| compound | case | method | remark | largest spin moment on one atom [μB] |
|---|---|---|---|---|
| orthorhombic perovskite ScAlO₃ | Hf_Al, substituted fraction x = 1/8 | HSE06 | doubtful: differences from other cells or methods may come from unequal k-meshes, smearings or other settings | 0.183 |